Calculated properties

At the DFT (r2SCAN) level, Cl substituting for C in AgBC4N4 in P-43m (6.25% Cl) shows a net spin moment of the cell of 1 μB and a largest spin moment on one atom of 1.040 μB.
According to DFT (r2SCAN), neutral H in an interstitial position in Fr2KNiF6 in No. 139 (30 atoms/cell) has a net spin moment of the cell of 8 μB and a largest spin moment on one atom of 2.144 μB.
According to DFT (r2SCAN), a neutral Cl vacancy (site 1 of 5) in La2Cl5At in No. 6 (32 atoms/cell) has a net spin moment of the cell of 1 μB and a largest spin moment on one atom of 0.171 μB.
According to r2SCAN+SOC, a Lu substitutional on Th in ThFeH6 in No. 166 (substitution level 1/4) has a net spin moment of the cell of 0.996 μB, a largest spin moment on one atom of 0.425 μB and a largest orbital moment on one atom, in size of 0.004 μB.
According to HSEsol, Sn substituting for In in Sm3InN in Pm-3m (1 in 8) has a net spin moment of the cell of 130.2 μB and a largest spin moment on one atom of 5.237 μB.
According to DFT-PBEsol, a K substitutional on Ba (8-fold site) in Ba3Sn2O7 in No. 10 (substitution level 1/6) (remark: doubtful: it relaxed to a cell whose proportions differ from the given one's by over 8%) has a net spin moment of the cell of 1 μB and a largest spin moment on one atom of 0.206 μB.
At the DFT (r2SCAN) level, a neutral Cr vacancy (site 2 of 2) in SrCaCr2O8 in No. 119 (36 atoms/cell) shows a net spin moment of the cell of 6 μB and a largest spin moment on one atom of 1.412 μB.
At the DFT-PBEsol level, Al substituting for Si (next to 3 Fe and 6 Ti) in TiFeSi in P-62m (1 in 9) shows a net spin moment of the cell of 5.889 μB and a largest spin moment on one atom of 0.926 μB.
According to DFT (r2SCAN), a Bi substitutional on Te (next to 3 Sc) in Sc2GeSb2Te7 in No. 164 (substitution level 1/21) (remark: doubtful: the moment doesn't fit the electron count, so bands are partly filled on this k-mesh) has a net spin moment of the cell of 0.777 μB and a largest spin moment on one atom of 0.193 μB.
At the DFT-PBEsol level, a Se substitutional on Sb (site 2 of 2) in B6P3AsSb2 in No. 8 (substitution level 1/12) (remark: doubtful) shows a net spin moment of the cell of 0.105 μB and a largest spin moment on one atom of 0.021 μB.
At the DFT-PBEsol level, Si substituting for Sb in FrMnSb in P4/nmm (1 in 8) (remark: doubtful: the moment doesn't fit the electron count, so bands are partly filled on this k-mesh) shows a net spin moment of the cell of 0.744 μB and a largest spin moment on one atom of 3.815 μB.
According to DFT (r2SCAN), Li substituting for Ge in β-Ge3N4 in P63/m (1 in 18) has a net spin moment of the cell of 3 μB and a largest spin moment on one atom of 0.628 μB.
At the DFT-PBEsol level, a neutral Al vacancy (site 2 of 2) in Al4ZrTiO10 in Amm2 (48-atom cell) (remark: doubtful: the cell isn't fully relaxed) shows a net spin moment of the cell of 3 μB and a largest spin moment on one atom of 0.554 μB.
According to N12, a Na substitutional on Mg in MgCN2 in No. 166 (substitution level 1/16) (remark: doubtful) has a net spin moment of the cell of 0.462 μB and a largest spin moment on one atom of 0.015 μB.
At the DFT (r2SCAN) level, an O substitutional on Cl (site 1 of 2) in Rb2VF2Cl4 in No. 12 (substitution level 1/16) shows a net spin moment of the cell of 3 μB and a largest spin moment on one atom of 0.799 μB.
At the DFT-PBEsol level, neutral H in an interstitial position in Ba2MnS3 in No. 62 (48 atoms/cell) (remark: not the ground state) shows a net spin moment of the cell of 39 μB and a largest spin moment on one atom of 3.990 μB.
According to DFT-PBEsol, P substituting for As in BaNi2As2O8 in R-3 (1 in 8) has a net spin moment of the cell of 16 μB and a largest spin moment on one atom of 1.569 μB.
According to r2SCAN+rVV10, a Cu substitutional on Co (next to 6 Co, 2 Ge and 3 Si) in Co7Ge3Si in No. 156 (substitution level 1/21) (remark: doubtful) has a net spin moment of the cell of 17.9 μB.
According to DFT (r2SCAN), a neutral Sn vacancy in CsRbSn2O3 in R-3m (28-atom cell) (remark: doubtful: the moment doesn't fit the electron count, so bands are partly filled on this k-mesh) has a net spin moment of the cell of 1.482 μB and a largest spin moment on one atom of 0.112 μB.
At the DFT (LDA) level, a neutral H vacancy (2-fold site) in BaCa2Ti2H14 in No. 139 (38 atoms/cell) shows a net spin moment of the cell of 1 μB and a largest spin moment on one atom of 0.509 μB.
At the DFT-PBEsol level, a Mo substitutional on Li in Li2O in No. 225 (substitution level 1/32) shows a net spin moment of the cell of 5 μB.
At the mTASK level, Rh substituting for Pb in galena (PbS) in Fm-3m (1 in 16) (remark: doubtful) shows a net spin moment of the cell of 1.001 μB and a largest spin moment on one atom of 0.532 μB.
At the DFT (r2SCAN) level, a Pb substitutional on Mo in La2MoO6 in No. 142 (substitution level 1/4) shows a net spin moment of the cell of 2 μB and a largest spin moment on one atom of 0.177 μB.
According to DFT (r2SCAN), an Au substitutional on Zn in cubic antiperovskite Fe3ZnC (substitution level 1/8) (remark: doubtful) has a net spin moment of the cell of 57.18 μB.
According to TASK, C substituting for O (site 1 of 2) in ZnTa2O6 in P42/mnm (8.33% C) has a net spin moment of the cell of 1.991 μB and a largest spin moment on one atom of 0.810 μB.
According to DFT (r2SCAN), a neutral La vacancy in NaLa2FeO6 in No. 148 (30 atoms/cell) has a net spin moment of the cell of 12 μB and a largest spin moment on one atom of 2.470 μB.
According to r2SCAN+rVV10, a neutral Ge vacancy (site 1 of 2) in Ge3SiC4 in No. 187 (32 atoms/cell) has a net spin moment of the cell of 4 μB and a largest spin moment on one atom of 0.815 μB.
At the r2SCAN+D3(BJ)-ATM level, a F substitutional on O (site 3 of 4) in CaZrTi2O7 in No. 5 (substitution level 1/21) shows a net spin moment of the cell of 1 μB and a largest spin moment on one atom of 0.641 μB.
At the DFT (r2SCAN) level, a neutral P vacancy in Al3PAs2 in No. 5 (48 atoms/cell) shows a net spin moment of the cell of 1 μB and a largest spin moment on one atom of 0.072 μB.
At the r2SCAN+rVV10 level, Mg11MnB4N12 in Cm (close pair) shows a net spin moment of the cell of 8 μB and a largest spin moment on one atom of 3.881 μB.
According to DFT (r2SCAN), a neutral Br vacancy (site 2 of 2) in CsK2Br3 in No. 71 (30 atoms/cell) has a net spin moment of the cell of 1 μB and a largest spin moment on one atom of 0.024 μB.
According to AM05, Ti substituting for V in LiVN2 in I-42d (1 in 10) (remark: doubtful) has a net spin moment of the cell of 0.023 μB and a largest spin moment on one atom of 0.001 μB.